When AgMn₂SbTe₄ in I-42m is calculated with HSE06 hybrid DFT (remark: not the ground state), the calculated bandgap energy is 0.95 eV.

When Ni₂Se in Cmcm (-2% [001] uniaxial strain) is calculated with r2SCAN meta-GGA, the mean density of states in a window of roughly ±0.2 eV centred on EF is 1.024 states/eV per atom.

We ran r2SCAN meta-GGA on CrGa in P4/nmm and found that its formation energy is 0.16 eV per atom.

We ran DFT (PBEsol) on LaZrN₂ in P4/mmm and found that its mean density of states in a window of roughly ±0.2 eV centred on EF is 0.288 states/eV per atom, its mean magnitude of the group velocity on the Fermi surface is 7.175 10⁵ m/s, its GH is 106.8 GPa, its VRH Young's modulus is 268.4 GPa, its C11 is 301.8 GPa and its C12 is 144.1 GPa.

When CrCu4Rh2Pd in P-4m2 is calculated with r2SCAN meta-GGA (remark: doubtful: it includes the strain energy of another functional's geometry), the formation energy is 0.02 eV per atom.

We ran SevenNet-l3i5 (machine-learned potential) on IrCo₃Ag in R3m and found that its B0 is 188 GPa.

When ZnGaF₅ in Immm (+1.5% [100] uniaxial strain) is calculated with HSE06 hybrid DFT, the calculated bandgap energy is 6.37 eV.

We ran r2SCAN meta-GGA on MoSi₂C₃ in Cmc2₁ and found that its mean density of states in a window of roughly ±0.4 eV centred on EF is 0.388 states/eV per atom.